DFT results

adsorbed NH3 on bare Rh(111), molecularly adsorbed at 1.01 per nm² | RPBE | shortest N-Rh bond length between adsorbate and surface: 2.19 Å